First-principles data

Q: What does SevenNet-0 (machine-learned potential) give for VHf2TaO8 (space group Cmm2) (remark: without LO-TO splitting)?
A: The top optical phonon is 746 cm-1.